DFT results

- monoclinic HfO2 (space group P21/c), F on O's site next to La on Hf's site: DFT-HSE06 complex binding energy ((F_O-La_Hf)⁺ from F_O⁺ + La_Hf⁰, energy cost of separating the pair) 0.32 eV, complex binding energy ((F_O-La_Hf)⁰ from F_O⁺ + La_Hf⁻, energy cost of separating the pair) 0.54 eV, complex binding energy ((F_O-La_Hf)²⁻ from F_O⁻ + La_Hf⁻, energy cost of separating the pair) 0.58 eV
- aurous iodide (AuI) (space group P4₂/ncm), (101) face, a half-occupied layer of Au termination above I: r2SCAN+rVV10 E_surf 0.29 J/m2
- Cu₁₀Te₄S₁₃ (space group Cm), point defect Ni_Cu, at (0, 0, 0) on Wyckoff site 2a, growth optimized to form this defect: r2SCAN with HSE06 band edges (remark: further charges may be stable) formation energy (charge 0, Fermi level at VBM) 0.93 eV, formation energy (charge -1, Fermi level at VBM) 1.86 eV
- CrThS₃(001) slab (space group Pnma), Th termination above 2 S, from the bulk band edges: DFT-r2SCAN ionization energy 3.79 eV
- β-distrontium silicate, point defect Fe_Sr, Wyckoff position 4e at (0.31, 0.16, 0.08): DFT-HSE06 ε(2+/+) − E_v 0.34 eV, E_c − ε(2+/+) 6.00 eV, ε(+/0) − E_v 1.75 eV, E_c − ε(+/0) 4.59 eV, ε(0/-) − E_v 4.45 eV, E_c − ε(0/-) 1.89 eV
- strontium titanium trioxide (SrTiO₃), H interstitial migration, tetragonal, +1 charge state: RPA+ on r2SCAN's orbitals (remark: this method missed its lab check) 3D migration barrier 0.44 eV
- ErNiC₂ (space group Amm2), neutral point defect V_Ni, in the nickel-rich limit: DFT-r2SCAN energy of formation with atoms fixed at their unrelaxed positions 2.20 eV, change in total magnetic moment excluding 4f moments 0.0 μB
- B2 VTc(111) slab, a half-occupied layer of Tc termination above V: DFT-r2SCAN work function 3.96 eV
- MnPdSi(202̄1) slab (space group P6̄2m), a half-occupied layer of Pd termination above MnSi, pattern: 1 of 2 that end so: DFT-r2SCAN work function 4.59 eV
- orthorhombic LaGaO3 (space group Pnma), interstitial Ga: r2SCAN with HSE06 band edges (remark: further charges may be stable) FWHM at 300 K of the luminescence from hole capture by a centre of charge +1 0.64 eV
- HfZr3O8 (space group P1), Hf vacancy, in the growth that favours it most: r2SCAN with HSE06 band edges (remark: further charges may be stable) formation energy (charge +2, Fermi level at VBM) 5.19 eV, formation energy (charge +1, Fermi level at VBM) 5.74 eV, formation energy (charge 0, Fermi level at VBM) 6.70 eV, formation energy (charge -1, Fermi level at VBM) 8.24 eV, formation energy (charge -2, Fermi level at VBM) 9.97 eV, formation energy (charge -4, Fermi level at VBM) 13.58 eV
- hafnium(IV) silicate (HfSiO₄) (space group I4₁/amd), point defect V_O: DFT-HSE06 metastable ε(2+/+) − E_v 3.64 eV, metastable E_c − ε(2+/+) 3.60 eV, metastable ε(+/0) − E_v 3.04 eV, metastable E_c − ε(+/0) 4.20 eV, metastable ε(0/-) − E_v 6.40 eV, metastable E_c − ε(0/-) 0.84 eV
- zirconium(IV) oxide (ZrO₂) (space group Pca2₁), point defect Cl_O, Wyckoff site 4a, x = 0.13, y = 0.43, z = 0.36: DFT-HSE06 (remark: further charges may be stable) ε(+/0) − E_v 4.96 eV, E_c − ε(+/0) 0.54 eV, ε(0/-) − E_v 4.99 eV, E_c − ε(0/-) 0.52 eV
- SrZr(PO₄)₂ (space group P1̄), point defect Cl_O, Wyckoff position 2i (0.31, 0.9, 0.58), at the chemical potential limit that most favours the defect: r2SCAN with HSE06 band edges formation energy for E_F in the middle of the band gap 1.74 eV
- Y₂Mo₄O₁₅ (space group P2₁/c), point defect Zr_Y: DFT-HSE06 (remark: further charges may be stable) ε(+/0) − E_v 4.16 eV, E_c − ε(+/0) 0.64 eV
- ScSnTaO₆(100) slab (space group P4₂nm), 3 O termination above ScSnTa, from the bulk band edges: DFT-HSE06 ionization energy 8.90 eV
- Mn(H₂PO₄)₂·2H₂O (space group P2₁/c): r2SCAN+U+rVV10 computed energy band gap of an isolated layer 4.19 eV, computed monolayer direct band gap 4.21 eV
- NbP₂S₈(001) slab (space group P4̄n2), S termination above 2 S, P and S, from the bulk band edges: DFT-r2SCAN ionization energy 5.79 eV
- 2H-moly disulfide (space group P6₃/mmc), point defect Rh_Mo: DFT-HSE06 luminescence band width at 300 K for capture of an electron by the defect with charge 0 0.20 eV
- aluminum orthotantalate (AlTaO₄) (space group C2/m), point defect Ta_Al: r2SCAN with HSE06 band edges FWHM at 300 K of the luminescence from hole capture by a centre of charge +1 0.61 eV
- alpha-quartz SiO2 (space group P3221), As on Si's site next to Mg on Si's site: DFT-r2SCAN complex binding energy ((As_Si-Mg_Si)⁰ from As_Si⁺ + Mg_Si⁻, energy cost of separating the pair) 1.71 eV, complex binding energy ((As_Si-Mg_Si)⁻ from As_Si⁺ + Mg_Si²⁻, energy cost of separating the pair) 2.65 eV
- Y₂ScIrGa₃Ge₂(001) slab (space group Amm2), 2 Ge termination above Sc: DFT-r2SCAN work function 4.64 eV
- CaIr₃Si₇ (space group R3̄c), As as a dilute alloying solute: DFT-r2SCAN (remark: it replaces Si) enthalpy of solution at saturation 1.09 eV, volume change 3.2 Å³ per solute atom
- Al₀.₆₃₃B₀.₃₆₇N (space group P6₃mc), random substitutional alloy: DFT-HSE06 computed VBM–CBM gap 5.35 eV